Computed values

At the r2SCAN+rVV10 level, an antiparallel bilayer of Bi2Se3 with its upper layer shifted 5/12 of the cell's long diagonal from AbCaB BaCbA stacking (sites lettered from the bottom, anions in capitals, AbCaB CbAcB is at 1/3) (remark: not checked against measurements) shows an energy relative to AbCaB CbAcB stacking of 14.83 meV per unit cell, an interlayer spacing between the facing atomic planes of 2.969 Å and an electrostatic potential step (vacuum above minus below) of 7.0 mV.